First-principles data

With LAK on r2SCAN geometries, we obtain for an O atom (bonded to 1 Ga and 2 Zn; 3.96 Å from the defect) at interstitial H (charge -1; as H on metal; nearest metals Zn at 1.6 Å, Zn at 1.7 Å, Ga at 3.7 Å, In at 3.8 Å and Zn at 3.9 Å) in low-density a-InGaZnO4 (ρ = 4.75 g/cm³) (remark: such values missed their lab check; a learned potential made the glass; usually not the lowest form at this charge; includes a lasting rearrangement of the glass) a NQCC C_Q for ¹⁷O of 5.44 MHz.